{"formula": "NiAs-type SnCu", "case": "-0.5% strain applied along the [0001] axis", "xc": "LDA", "density of states within about 0.2 eV of the Fermi energy [states/eV per atom]": 0.318, "mean Fermi speed [10⁵ m/s]": 11.29, "E_strained − E_unstrained [meV per atom]": 0.223, "uniaxial normal stress (compression negative) [GPa]": -0.941}
{"formula": "MoRuSi", "sg": "F-43m", "xc": "GGA-PBEsol", "density of states within about 0.2 eV of the Fermi energy [states/eV per atom]": 0.176, "mean Fermi speed [10⁵ m/s]": 3.641, "Hill shear modulus [GPa]": 80.62, "Hill Young's modulus E_H [GPa]": 216.5, "C11 [GPa]": 307.4, "C12 [GPa]": 190.7}
{"formula": "RuCoGeSi", "sg": "P4mm", "xc": "GGA-PBEsol", "density of states within about 0.2 eV of the Fermi energy [states/eV per atom]": 0.537, "direction-averaged ω_p [eV]": 4.602, "in-plane Drude plasma frequency [eV]": 5.018, "ω_p ∥ c [eV]": 3.630, "(ρλ)_avg over directions [10⁻¹⁶ Ω m²]": 11.63, "product of resistivity and electron mean free path in the ab plane [10⁻¹⁶ Ω m²]": 9.426}
{"formula": "ordered W0.5Mo0.5N", "sg": "P-3m1", "case": "+2% (10-10) biaxial strain, out-of-plane dimension fixed", "xc": "GGA-PBEsol", "density of states within about 0.2 eV of the Fermi energy [states/eV per atom]": 0.466, "mean Fermi speed [10⁵ m/s]": 7.059, "mean biaxial stress (tension positive) [GPa]": 17.72}
{"formula": "TaW2", "sg": "I4/mmm", "xc": "r²SCAN", "density of states within about 0.2 eV of the Fermi energy [states/eV per atom]": 0.371, "mean Fermi speed [10⁵ m/s]": 8.102}
{"formula": "Pd2CuBi", "sg": "P-6m2", "case": "in the unit cell of Pd2CuSn", "xc": "GGA-PBEsol", "density of states within about 0.2 eV of the Fermi energy [states/eV per atom]": 0.484, "mean Fermi speed [10⁵ m/s]": 6.222}
{"formula": "TiTaGe2", "sg": "R-3m", "xc": "GGA-PBEsol", "density of states within about 0.2 eV of the Fermi energy [states/eV per atom]": 0.593, "mean Fermi speed [10⁵ m/s]": 4.087}
{"formula": "WAlN2", "sg": "P3m1", "case": "+3% biaxial strain in the (0001) plane", "xc": "PW91", "density of states within about 0.2 eV of the Fermi energy [states/eV per atom]": 0.737, "mean Fermi speed [10⁵ m/s]": 2.243}
{"formula": "SrPd2PAs", "sg": "P4mm", "xc": "GGA-PBE", "density of states within about 0.2 eV of the Fermi energy [states/eV per atom]": 0.349}
{"formula": "NbPBr", "sg": "P-6m2", "case": "(0001) biaxial strain, ε = +0.75%", "xc": "PBE+D3(BJ)", "remark": "doubtful", "density of states within about 0.2 eV of the Fermi energy [states/eV per atom]": 0.415}
{"formula": "BaPd2CSe", "sg": "P4mm", "case": "+2% biaxial strain in the (100) plane, other dimensions held", "xc": "SCAN", "density of states within about 0.2 eV of the Fermi energy [states/eV per atom]": 0.325}
{"formula": "TaAl", "sg": "P4/mmm", "xc": "PBEsol+SOC", "density of states within about 0.2 eV of the Fermi energy [states/eV per atom]": 0.345, "mean Fermi speed [10⁵ m/s]": 5.565}
{"formula": "GaSb", "case": "isolated sheet", "xc": "LDA", "remark": "doubtful", "density of states within about 0.2 eV of the Fermi energy [states/eV per atom]": 0.239}
{"formula": "W4AlN5", "sg": "I4/m", "case": "pressure: 3 GPa", "xc": "vdW-DF2", "remark": "doubtful", "density of states within about 0.2 eV of the Fermi energy [states/eV per atom]": 0.207}
{"formula": "NaP", "sg": "P4/mmm", "xc": "PBEsol+SOC", "density of states within about 0.2 eV of the Fermi energy [states/eV per atom]": 0.267, "mean Fermi speed [10⁵ m/s]": 10.92}
{"formula": "Ti4TaC5", "sg": "I4/mmm", "case": "in the unit cell of Zr4TaC5", "xc": "MS2", "density of states within about 0.2 eV of the Fermi energy [states/eV per atom]": 0.225}